rev-vdW-DF2 predicts that H adatom on Ir(111) precovered with 2.9 PF$_3$ per nm² (supercell area of 1.03 nm²) has a Bader charge on the adsorbate (net) of -0.06 e, a work-function difference between the surface with and without the adsorbate of -0.01 eV and a highest harmonic wavenumber of the adsorbate of 2119 cm⁻¹.

r2SCAN gives an O atom (bonded to 1 In, 2 Ga and 1 Zn; 2.73 Å from the defect) at an O vacancy holding two H (charge +2; as one H on metal and a hydroxyl; the missing O was bonded to 1 In and 2 Ga; nearest metals Ga at 1.9 Å, In at 1.9 Å, Ga at 3.1 Å, Ga at 3.2 Å and Ga at 3.6 Å) in a-InGaZnO (In:Ga:Zn = 2:3:1) (remark: not checked against measurements; a learned potential made the glass; includes a lasting rearrangement of the glass; without the cell's charged background, about 0.2 eV higher per unit of positive charge; with the core hole its sign may differ) an initial-state O 1s core-level binding energy shift relative to the O average in the defect-free film of 0.67 eV and an O 1s BE shift (initial state only, same atom, defective minus pristine) of 0.18 eV.

r2SCAN ΔSCF on HSE06+D3(BJ) geometries predicts that an S atom (bonded to 3 Mo at 2.35 to 2.36 Å; 1.0 Å from the defect's centre; 1.8 Å into the monolayer MoS2 from the interface) at an S vacancy (charge +1; spin moment 1 μB; 1.5 Å into the monolayer MoS2 from the interface) in a stack of SiO$_2$ (amorphous) on MoS$_2$ (monolayer) (remark: atoms' shifts narrowly missed their lab check; one small model of the interface; the mean of any spin-split line; includes a wider rearrangement of the stack; atoms move off their sites) has a S 2p CLS referenced to the mean line inside the monolayer MoS$_2$ without the defect of 0.20 eV.

r2SCAN-D4//ωB97X-D3(BJ) gives the protonolysis reaction AlH(CH$_3$)I(g) + HI(g) → AlHI$_2$(g) + CH$_4$(g) (remark: the same calculation in ωB97M-V missed its lab check on activation energies) an enthalpy of activation at 298 K (singlet pathway, from separated reactants) of -4.7 kJ mol⁻¹.

rev-vdW-DF2 gives a cluster of 3 Zn atoms on a 4H-SiC(0001) surface whose top-layer Si atoms are each terminated by a single H (before reaction with the surface) (remark: the same calculation in r2SCAN+rVV10 missed its lab check; the heaped form may be barely stable, or a saddle) an E(heaped or upright) − E(flat-lying) of 0.14 eV.

transition-state theory on r2SCAN+rVV10 gives the reaction Si-O + H2S → Si-SH + H-O of one molecule with one Si-O bond in amorphous SiOCN with 11% H (modelled as Si40O40N18C10H14) (at one 1.62 Å bond picked as typical, with the attacked Si bonded to 3 O and 1 N, and the leaving O to 2 Si at an angle of 120° to the bond) (remark: not checked against measurements; the glass is a bond-switching model; may be several orders of magnitude too high; the attacked bond doesn't fully break; no tunnelling or back reaction) a log10 of the reaction rate constant k in s⁻¹ at 25 °C, starting from the molecular precursor state beside the bond of -41.8 and a lg r at 25 °C (reaction frequency r per bond in s⁻¹, gas uptake equilibrated at 1 bar) of -42.7.

harmonic transition-state theory on RPBE//rev-vdW-DF2 gives *CH$_3$CCHC → *CH$_2$CCHC + *H on Ni$_2$Al$_3$(10$\bar{1}$1) (Al-terminated) a log10 k$_{fwd}$ (s⁻¹) at 200 °C of 0.3, a log10 k$_{fwd}$ (s⁻¹) at 300 °C of 2.4, a log10 k$_{fwd}$ (s⁻¹) at 400 °C of 3.9 and a log10 of the reverse rate constant in s⁻¹ at 300 °C, per site at unit coverages of 4.9.

rev-vdW-DF2//r2SCAN+rVV10 predicts that the reaction Zn(tfac)* + F* → Zn vacancy + ZnF(tfac)(g) (tfac = trifluoroacetylacetonate) at a top Zn atom (originally bonded to 5 F) on (110) ZnF$_2$ (1.65 nm² supercell) (remark: not checked against measurements) has an etch product desorption energy of 2.99 eV.

HSE06 gives a Si–La defect pair (Si$_{\mathrm{Al}}$–La$_{\mathrm{Al}}$) in alpha-Al$_2$O$_3$ (ground-state configuration in each charge state) (remark: not checked against measurements) a relaxation volume ΔV$_{rel}$ of the -1 charge state, Fermi energy at the valence band edge of 28.3 Å³, a relaxation volume ΔV$_{rel}$ of the -1 charge state, Fermi energy at the conduction band edge of 20.1 Å³, a slope of defect formation energy vs. (001) biaxial tensile strain, charge state -1, Fermi level at VBM of -931 meV/%, a dE_f/dε for uniaxial stress ∥ [100] (ε > 0 in tension, q = -1, E$_F$ = E$_{VBM}$, min. over orientations) of -356 meV/% and a maximum strain derivative of the defect formation energy over orientations, uniaxial tension along [100], charge state -1, Fermi level at the VBM of -289 meV/%.

r2SCAN with semicore states gives an O atom (bonded to 3 In and 1 Zn at 1.95 to 2.23 Å) in a-InGaZnO (In:Ga:Zn = 2:1:2) (quenched structure 7, no defects) (remark: such values missed their lab check; a learned potential made the glass) a ¹⁷O QCC (C_Q) of -1.98 MHz.

r2SCAN-D4//ωB97X-D3(BJ) predicts that the gas-phase protolysis VOCl3 + H2O2 → VO(OOH)Cl2 + HCl (remark: the same calculation in ωB97M-V missed its lab check on transition metals' reaction enthalpies) has a reaction enthalpy ΔH$_r$ (298 K) of -16.9 kJ mol⁻¹.

r2SCAN molecular dynamics gives the recoil ejection of O from the surface of initially bare Ru(10-10), then modified (added O: 2.2 per nm²) (kick along the outward normal to the O atom, which has 3 O-Ru bonds to the surface and is outermost, 0.92 nm² cell at 0 K, one trajectory after a recoil of 6.315 eV) an increase in potential energy at t = 6.38 fs of 1.37 eV, an increase in potential energy at t = 14.24 fs of 3.47 eV, an increase in potential energy at t = 24.53 fs of 4.49 eV, an increase in potential energy at t = 37.46 fs of 5.06 eV, an increase in potential energy at t = 55.93 fs of 5.42 eV and an increase in potential energy at t = 76.79 fs of 5.60 eV.

rev-vdW-DF2 predicts that the reaction Zr(CH3CH(CH2)CH3)I3* → ZrI3* + CH3CH(CH2)CH3* on Al-terminated D023-ZrAl3(110) (remark: this method missed its lab check; close to its periodic image, so may depend on the cell's size) has a transition-state energy relative to the adsorbed reactant of 0.63 eV.

PBEsol gives the band of the Hf-O stretch of OH bonded to Hf and Mo (mixed with the skeletal bend at Mo bonded to Cl and four O; Hf-O stretch of O bonded to Hf and Mo; one mode per cell) at the reacting site after the step O-H* + MoO2Cl2 → O-MoO2Cl* + HCl on amorphous HfO$_2$ with a surface OH density of 6.7 nm⁻² (1.2 nm² surface cell) (remark: not checked against measurements; one small patch, and a learned potential made the glass; the product may have lower forms; less sure, as it couples to atoms that were held) an infrared intensity per cell for polarization perpendicular to the surface of 0.2 km/mol.

r2SCAN ΔSCF on r2SCAN+rVV10 geometries gives a surface Co atom (bonded to 9 Co, and to In of the adsorbate; level with the adsorbate-free surface's top heavy atom; one of 2 alike) beside reacted InCl3 (split into In (on Co) and 3 × Cl (on Co)) on bare Co(0001) (coverage 1.19 per nm²) (remark: its lab check passed, but had no case like this; other products may be lower; about the mean of a spin-split line) a Co 2p3/2 relative binding energy (substrate line set to zero) of -0.05 eV, a Co 2p3/2 initial-state shift vs. the substrate line of -0.13 eV and a final-state (screening) contribution to the Co 2p3/2 binding energy shift from the substrate line of 0.08 eV.

LAK on r2SCAN geometries predicts that a Zn atom (bonded to 4 O; 3.93 Å from the defect) at interstitial H (charge +1; as a hydroxyl; nearest metals Zn at 2.4 Å, Zn at 2.4 Å, Zn at 2.5 Å, Zn at 2.6 Å and In at 2.6 Å) in non-crystalline In-Zn oxide of metal composition In:Zn = 1:2 (remark: such values missed their lab check; a learned potential made the glass) has a ⁶⁷Zn quadrupole coupling C_Q (eQV_zz/h) of 6.9 MHz.

HSE06 gives As replacing Ga near the interface between an Al$_2$O$_3$ overlayer and In$_{0.5}$Ga$_{0.5}$As(110) (5.0 Å toward the In$_{0.5}$Ga$_{0.5}$As interior from interface 2, at the lower (110) face of In$_{0.5}$Ga$_{0.5}$As against Al$_2$O$_3$, 4 As neighbour shell) (remark: one site in one model) a total spin magnetisation in charge state +2 of 0.00 μB, a distance from the As atom to its nearest bonded neighbour, As, charge state +2 of 2.479 angstrom and an IAO charge on the arsenic atom (q = +2) of 0.33 e.

harmonic transition-state theory on RPBE//rev-vdW-DF2 gives the reaction AlH(CH3)2I* + Cu* → AlH(CH3)I* + Cu(CH3)* on Al/Cu-terminated θ-CuAl2(101) (remark: the barrier may be far too high, as the path may not begin at the reactant's lowest pose; only an estimate, as no saddle converged; further bonds break past the saddle) a log10 of the reverse rate constant in s⁻¹ at 300 °C, per site at unit coverages of 5.5.

r2SCAN gives GaAlAs$_2$ (P-4m2) with a substitutional Se concentration of 3.4×10²⁰/cm³ (1.56% of As lattice sites) (ordered-alloy model without spin-orbit coupling, periodic arrangement of neutral dopant atoms, undoped bulk r2SCAN cell dimensions) (remark: the same calculation in HSE06 missed its lab check) a Burstein–Moss shift of the undoped host at the same electron concentration in the rigid-band approximation of 0.312 eV, a Drude effective mass of the dopant-free host with as many conduction electrons, modelled with rigid bands of 0.277 m_0 and a bare plasma energy for the same number of electrons in the rigid bands of the undoped host of 1.31 eV.

r2SCAN-D4//ωB97X-D3(BJ) gives the ligand-exchange pathway from WBr₅ + SiH₂Cl₂ to WHBr₄ + SiHBrCl₂ in the gas phase (remark: not checked against measurements; strong spin-orbit coupling is left out) an activation enthalpy ΔH‡ at 298 K for the doublet pathway from isolated reactants of 52.4 kJ mol⁻¹.

HSE06 on r2SCAN geometries predicts that an O atom (bonded to 2 In and 2 Zn; 2.59 Å from the defect) at an O vacancy (charge 0; the missing O was bonded to 2 In and 2 Zn; nearest metals In at 1.6 Å, In at 1.8 Å, Zn at 2.3 Å, Zn at 2.5 Å and Zn at 3.2 Å) in a-InGaZnO (In:Ga:Zn = 3:1:1) (remark: such values missed their lab check; a learned potential made the glass; includes a lasting rearrangement of the glass) has a ¹⁷O QCC (C_Q) of -2.08 MHz.

r2SCAN+rVV10 gives the etch step (*Si)(*SiH)2Si• + FNO(g) → (*Si)(*SiH)2SiF + NO(g) (the dangling bond taking F from FNO) on Si(110), with one H on each top Si atom (1.25 nm² cell) (remark: its k-points omit Γ, so the gap may be too wide) a calculated band gap of the thin slab before the reaction step, including surface states of 1.21 eV.

HSE06 predicts that Sb replacing the dangling-bond Si (backed by two Si and one O) near Al$_2$O$_3$ on Si(001) (d = 0.6 Å into Si, interface 2: lower Si(001)/Al$_2$O$_3$) (remark: one site in one model; not checked against measurements) has a passivation reaction energy (negative if exothermic) exchanging atoms with rhombohedral Sb and Si (Fermi level at mid-gap of Si) of -0.58 eV.

r2SCAN gives wurtzite ZnO with Na on 8.33% of the cation sites and Sc on 8.33% of the cation sites (stress-free, one quasi-random Zn40Na4Sc4O48 cell) (remark: not checked against measurements) a square of the thickness-mode electromechanical coupling factor k$_t$ of 11.4 %.